Computed values

Within r2SCAN on HSE06 geometries, a Ga-on-As antisite defect next to a Ga-on-As antisite defect (GaAs–GaAs) in GaAs (charge 0, spin 1, about Cs symmetry, nucleus: As with 4 Ga at 2.45 to 2.48 Å, 3.92 Å from the atom with the most spin, mean of 2 alike) (remark: the ground state is unsure; the isotropic part lacks core polarization; in a test radical the isotropic part was over 25% off the all-electron value) is found to have a ⁷⁵As isotropic hyperfine coupling constant a_iso of 22.0 MHz and a ⁷⁵As anisotropic hyperfine constant b (A∥ = a + 2b) of 7.32 MHz.